With DD-PBE0 on HSE06 geometries, we obtain for the carbon–magnesium complex (C_Al–Mg_Al) in alpha-Al2O3 (charge +2, spin 1, about C1 symmetry, nucleus: Al with 6 O at 1.79 to 2.01 Å, 3.3 Å from the atom with the most spin) a ²⁷Al CQ of -4.69 MHz and a site spin magnetisation (Voronoi-cell integration) of -0.009 electrons.
Calculations on a niobium-on-magnesium substitution (Nb_Mg) in MgO (magnesium oxide) (charge +2, spin 1/2, about D4h symmetry) with hybrid DFT (HSE06) yield a total spin population on the Mg atoms of 0.02 electrons, a total spin population on the Nb atoms of 0.76 electrons and a total spin population on the O atoms of 0.22 electrons.
Calculations on InAlP2 (P-4m2) with Sn on 3.12% of the Al sites (3.4×10²⁰ cm⁻³) (ordered alloy, periodic array of neutral dopants, at the undoped r2SCAN lattice, no spin-orbit coupling) with LAK on r2SCAN geometries (remark: not checked against measurements) yield an EC at 0.21 of ΓZ minus E_CBM (undoped host) of 0.137 eV, a doping-induced change in the energy of the conduction valley at 0.21 of the way along Γ→Z relative to the CBM of -0.023 eV, a R electron valley energy relative to the conduction band bottom in the undoped host of 0.323 eV and a change on doping in the energy of the conduction valley at R relative to the band edge of 0.010 eV.
With hybrid DFT (HSE06), we obtain for a sulfur-on-nitrogen substitution (S_N) in AlN (aluminum nitride) (charge 0, spin 1/2, about Cs symmetry, nucleus: S with 4 Al at 2.21 to 2.31 Å, part of the defect, 2.31 Å from the atom with the most spin) (remark: the isotropic part lacks core polarization) a ³³S HFC tensor principal component (smallest in magnitude) of -0.41 MHz, an intermediate-magnitude principal value of the ³³S hyperfine tensor of -0.67 MHz and a sulfur-33 hyperfine interaction principal value of greatest magnitude of -0.69 MHz.
Calculations on the metathesis reaction GaH2F + SiH4 → GaH3 + SiH3F in the gas phase with ωB97X-D3(BJ) yield a ΔS_rxn at 298 K and 1 bar of -0.9 J/(mol K) and a ΔZPE of reaction of -0.6 kJ mol⁻¹.
With DD-RSH-CAM, we obtain for a nitrogen interstitial (N_i) in ordered AlSb0.5As0.5 in No. 115 (ordered alloy) a d_min(N–Al), q = +1 of 1.80 Å, a d_min(N–Al), q = 0 of 1.80 Å, a d_min(N–Al), q = -2 of 1.88 Å and a d_min(N–Al), q = -3 of 1.91 Å.
Calculations on He trapped at a vacancy of C in TiC in Fm-3m (He next to 6 Ti and 12 C) with DFT (r2SCAN) yield a smallest ħω of the three localized He modes in a rigid host lattice of 35 meV, a ħω_2 of He in the frozen host (ω1 ≤ ω2 ≤ ω3) of 35 meV and a highest vibrational mode energy ħω of He (host atoms fixed) of 35 meV.
Calculations on H_O-doped MgZnO2 (Pmc2_1, 1.56% of O sites, 6.6×10^20 cm^-3) (ordered alloy, periodic array of neutral dopants, site beside 2 Mg and 2 Zn, at the undoped r2SCAN lattice, site symmetry m) with DFT (r2SCAN) (remark: not checked against measurements; another form is close in energy, and other methods may prefer it) yield a spin-orbit correction to the Fermi energy measured from the conduction band minimum of the undoped host with rigid bands at the same electron density of 0.000 eV.
With DFT (PBEsol), we obtain for diffusion of the interstitial C along the coincidence interface of Al3Sc(111) with Ti(0001) (1:4 lattice match, 0° rotation, strains of -1.6% and -1.6% in Ti) (remark: the same calculation in r2SCAN missed its lab check; an idealized interface; the defect probably lies lower away from the interface) a migration energy along [10-1] of 1.13 eV, a migration energy along [-12-1] of 1.13 eV, a migration barrier along the easiest direction, referenced to bulk of -0.77 eV and a migration barrier in the easiest direction minus the bulk's, plus the segregation energy of -2.18 eV.
Calculations on an N vacancy with added O near the interface of Si3N4 on the polar faces of GaN (1.5 Å into the amorphous Si3N4 from interface 1, the Ga face, (0001), of GaN against Si3N4) with hybrid DFT (HSE06) (remark: one site in one model; shallow levels aren't counted; the defect moves or rebonds away from this site) yield an equilibrium trap charge state with the Fermi level at Ev of GaN of 1 e and a lowest-energy charge state with the Fermi level at the GaN CBM of -1 e.
With hybrid DFT (HSE06), we obtain for the nitrogen–vacancy complex (N_O–V_O) in bixbyite In2O3 in No. 206 (total magnetic moment 1 μB for q = +2 and 0 μB for q = +1, metastable configuration at q = +1) (remark: one charge is never the lowest (negative U); such barriers missed their lab check, and real ones can be far lower) a height of the crossing point above the initial-state minimum in the configuration coordinate diagram, electron capture at q = +2 of 0.04 eV and a Marcus barrier height for electron trapping at the defect with charge +2 of 0.04 eV.
Calculations on surface-bound SiI3OCH3 on (210)-oriented HfSi (silicon termination, axial lengths b < c < a) with optB88-vdW//rev-vdW-DF2 (remark: the same calculation in rev-vdW-DF2 missed its lab check; an adsorbate has partly split; some starts fell apart, so it may be short-lived) yield an adsorption energy ΔE_ads (exothermic negative) of -2.83 eV and a formation energy with respect to gaseous CH4, H2O, SiH4, HI and H2 of -4.72 eV.
With r2SCAN on r2SCAN+rVV10 geometries, we obtain for a C atom (bonded to 3 H and C; one of 2 alike) of intact adsorbed SiH3(NEt2) on bare Mo(110) (coverage 0.89 per nm²) (remark: at best metastable, as a reacted form is lower; the hole is probably overscreened in this small cell; a charge-transfer final state, so the main line may lie higher) a QTAIM charge of C in the presence of the core hole, including the hole's charge of -1.10 e and a gain in QTAIM electron population of the adsorbate due to the core hole (exaggerates the charge transfer) of 0.51.
Calculations on the reaction Al(CH3)3(g) + H* → Al(CH3)2* + CH4(g) (exchange with a surface group; the molecule's C atom bonds to the surface group's H atom, and the rest of the molecule stays on the surface) at a surface N atom on H-terminated InN(000-1) (0.75 ML H coverage, 1.30 nm² surface cell) with RPBE//r2SCAN+rVV10 (remark: not checked against measurements) yield a pre-reaction adsorption energy, negative when bound of -1.07 eV, an E(separated products) − E(separated reactants) of -0.58 eV, a reaction energy from separated reactants to adsorbed products, before desorption of -0.48 eV and a desorption energy of the gaseous product of -0.10 eV.
Calculations on the gas-phase DEA reaction MoO2Cl2(AsH3) + e⁻ → MoO2Cl(AsH3)⁻ + Cl with CCSD(T)//ωB97X-D3(BJ) (remark: not checked against measurements; some of this molecule's thresholds have a large triples correction; a ground state's spin is unsure) yield a 0 K thermochemical limit for the reaction of 1.60 eV.
Calculations on interstitial carbon (C_i) diffusion in TiN (titanium nitride) in No. 225 (resting state: C_N + kicked-out N) with r2SCAN + harmonic transition-state theory (remark: not checked against measurements; a lower path may have been missed; most of the impurity would be trapped at vacancies, so a measured diffusivity would be lower) yield a log10 diffusivity (m²/s, T = 100 °C) of -33.2, a log10 diffusivity (m²/s, T = 400 °C) of -21.5, a log10 diffusivity (m²/s, T = 800 °C) of -16.1, a diffusion Ea (local Arrhenius slope, 400 °C) of 1.94 eV and a log₁₀ of the diffusivity prefactor in m²/s at 400 °C of -7.0.
Calculations on an N vacancy with added H near the interface of Si3N4 on the polar faces of Al0.25Ga0.75N (1.4 Å into the Al0.25Ga0.75N from interface 1, the metal face, (0001), of Al0.25Ga0.75N against Si3N4) with hybrid DFT (HSE06) (remark: one site in one model; the passivant doesn't stay bonded at the defect; its depth differs with its charge) yield a net spin polarization N↑ − N↓ in charge state +4 of 0.00 Bohr magnetons, a shortest bond distance from the H atom, to a neighbouring N, charge state +4 of 1.029 Å and a net atomic charge on the H atom from IAO population analysis, charge state +4 of 0.32 e.
With HSE06 on r2SCAN geometries, we obtain for an O atom (bonded to 2 In and 2 Ga; 2.89 Å from the defect) at interstitial H (charge +1; as a hydroxyl; nearest metals Ga at 2.4 Å, In at 2.6 Å, Ga at 2.7 Å, Ga at 2.7 Å and In at 3.2 Å) in amorphous In-Ga-Zn oxide (In:Ga:Zn = 3:2:1) (remark: such values missed their lab check; a learned potential made the glass) a ¹⁷O QCC (C_Q) of 3.11 MHz.
Calculations on the hafnium–nitrogen complex (Hf_Al–N_O) in rhombohedral perovskite LaAlO3 (defect charge 0, C1 point symmetry) with HSE06 at r2SCAN's lattice (remark: the structure changed as it relaxed) yield a N-Al bond distance at the defect site of 1.861 Å.
Calculations on a Cl atom (in AlCl2; bonded to Al; one of 2 alike) of reacted AlMeCl2 (split into AlCl2 (on Co) and CH3 (on Si)) on adsorbate-free (111) surface of CoSi2 with Si/Co/Si as its top three atomic layers (coverage 0.91 × 10¹⁴ cm⁻²) with r2SCAN on r2SCAN+rVV10 geometries (remark: other products may be lower) yield a ground-state QTAIM charge of Cl of -0.80 e, a QTAIM charge of Cl in the presence of the core hole, including the hole's charge of -0.04 e, a gain in QTAIM electron population of the adsorbate due to the core hole (exaggerates the charge transfer) of 0.55 and a spread of the Cl 2p3/2 initial-state shifts across like atoms (highest minus lowest) of 0.32 eV.
With r2SCAN+rVV10//rev-vdW-DF2, we obtain for the reaction CH3CH2OH* → CH3CH2O* + H* on Rh(111) precovered with 1.9 (EtCp) per nm² (1.57 nm² cell) (remark: the same calculation in rev-vdW-DF2 missed its lab check on clean surfaces' barriers; any barrier to entering the layer is left out; the slab's lower magnetic state isn't used) an apparent activation energy relative to the gas-phase reactant of -0.06 eV.
Calculations on the second intermediate in the aqueous cleavage of the Si-O bond of SiF3-OZr(OH)3 (a cluster model of a silicate of Zr) by acid hydrolysis with H3O⁺ (3 further explicit waters, etchant at 1 mol/L, associative path; at this point: adduct) with B3LYP-D4/C-PCM yield an interatomic distance r(Si-O) for the bond to the departing group of 1.790 Å.
Calculations on the band of the antisymmetric deformation of CH3 bonded to C (4 modes per cell) at the reacting site after the step Ru(dmbd)(CO)3 → Ru(dmbd)(CO)2* + CO (dmbd = 2,3-dimethylbutadiene) on NH2/NH-terminated β-Si3N4(0001) (6.0 NH2 nm⁻², 6.0 NH nm⁻²) (cell area 1.5 nm²) with r2SCAN+rVV10 (remark: such values missed their lab check in r2SCAN+rVV10; the product may have lower forms) yield a lowest harmonic frequency in the band of 1449 cm-1 and a harmonic wavenumber of the highest mode in the band of 1480 cm-1.
Calculations on the tungsten–hydrogen complex (W_Hf–H_i) in ordered Hf0.5Zr0.5O2 in No. 7 (total magnetic moment 1 μB for q = 0 and 2 μB for q = -1, metastable configuration at q = 0) with HISS (remark: this method missed its lab check) yield a transition level ε(0/-1) measured from the VBM of 4.43 eV and a transition level ε(0/-1) measured down from the CBM of 2.06 eV.